{"formula": "CuGaI4", "sg": "C2/m", "case": "two-dimensional crystal, 1 layer", "xc": "PET-OMat-S+D3(BJ) (machine-learned potential)", "ΔHf [eV per atom]": -0.4}
{"formula": "GeNiPdSi", "sg": "P2_1/m", "xc": "PBEsol", "a-axis length [angstrom]": 5.410, "lattice parameter b [angstrom]": 3.428, "lattice constant c [angstrom]": 5.989, "mass density [g/cm³]": 7.948, "mean distance to the closest neighbouring atom [angstrom]": 2.359, "lattice angle β of the conventional cell [degrees]": 90.35}
{"formula": "AsGa3Sb2", "sg": "P3m1", "case": "neutral As_Ga (next to 3 As and 1 Sb), 24-atom cell, from the pure elements", "xc": "PBE", "formation energy E_f [eV]": 1.4}
{"formula": "Li3Sc", "sg": "Immm", "xc": "PBEsol", "mean separation ⟨d⟩ between lithium and its 12 closest neighbors [angstrom]": 3.091}